First-principles data

According to DFT (r2SCAN), Pd3Te2Se6 [#148] (remark: metallic, and in good metals electrons carry most of the heat) has a Pugh ratio (K/G) of 3.40, a longitudinal wave speed cL of 3.48 km/s, a sound velocity vT (shear mode) of 1.60 km/s, an average elastic wave velocity vm of 1.80 km/s, a Debye temperature of 188 K and a minimum lattice thermal conductivity κ_min of 0.45 W/(m·K).

At the DFT (r2SCAN) level, CoAuZn2 [#123] shows an enthalpy of formation of -0.10 eV/atom.

According to r2SCAN+U+rVV10, CuCoBr4 [#82] has a μ0M of 0.14 T.

At the r2SCAN+U level, AgVO(AsO4) [C2/c] shows an average spin moment ms per V site including the moments it induces of 1 μ_B.